{"formula": "Sc3PdO", "sg": "Cmcm, No. 63", "case": "neutral Sc monovacancy (V_Sc) (14-fold site), 30-atom cell", "xc": "PBEsol", "density of states within about 0.4 eV of the Fermi level [states/eV per atom]": 0.840}